First-principles data

We ran hybrid DFT (HSE06) on trigonal ordered Cd0.2Zn0.8Te (P3m1) (+2% biaxial strain parallel to (0001)) and found that its computed energy gap is 1.8 eV.